Computed values

Task: estimate the r²SCAN+U fit to orders result for monoclinic BaMnO2 in C2/c (transition: Néel).
Answer: T_N^MF (total-energy mapping) 467 K, paramagnetic Curie temperature θp by total-energy mapping of magnetic orders -537 K, spin-wave bandwidth (total-energy mapping method) 50 meV and spin-wave speed c from a spin model fitted to the energies of magnetic orderings 23.2 km s⁻¹